Formula & Space group & System & Functional & Result \\
\hline
Ta2GeB2 & Pmmn & - & r2SCAN & calculated VBM–CBM gap 0.00 eV \\
orthorhombic Mg$_{3}$BeAl$_{4}$Si$_{4}$C$_{9}$ & Cmcm & - & DD-r2SCANH & difference between the lowest direct and fundamental band gaps (E$_{dir}$ − E$_{g}$) in DD-r2SCANH 0.50 eV \\
KMn5Ge3 & Cmcm & - & r2SCAN & incompressibility 53 GPa \\
Li6MgHf2Zr2N8 & R-3m & neutral N vacancy & r2SCAN & change in total supercell magnetisation on introducing a vacancy 0.00 μB \\
tetragonal SmRh$_{2}$Ge$_{2}$ & P4/nmm & - & r2SCAN & incompressibility 150 GPa \\
tetragonal La$_{2}$O$_{2}$Te (lanthanum oxytelluride) & I4/mmm & - & the study of doping limits (r2SCAN+rVV10, against HSE06's band edges) & p-type Fermi-level pinning energy above the valence-band maximum -0.44 eV; n-type pinning energy below the CBM -0.83 eV \\
orthorhombic BaLaPd$_{2}$ & Pbcm & - & r2SCAN & E$_{form}$ -0.72 eV atom⁻¹ \\
rhombohedral Sc$_{18}$Sn$_{4}$N$_{17}$ & R-3m & - & r2SCAN+rVV10 & calculated VBM–CBM gap 0.00 eV \\